Simulation summary

TiZr$_3$Pt$_4$ (Pmmm, no. 47) by r²SCAN → energy of formation -1.0 eV per atom
PbPtN (P42/mmc) by HSE06 → energy of formation 0.4 eV per atom